Computed values

gaseous [ZnHMe]2 was studied in PBE0-D3(BJ), where its minimum Zn-H distance from the central atom to a ligand equals 1.733 Å, its longest Zn-H bond length, centre to ligand equals 1.755 Å, its d_Zn-C (central atom-ligand bond) equals 1.932 Å, its IAO partial charge of the central Zn atom equals 1.21 e, its atoms-in-molecules (AIM) charge of the central Zn atom equals 0.82 e and its distance between the two central atoms equals 2.435 Å.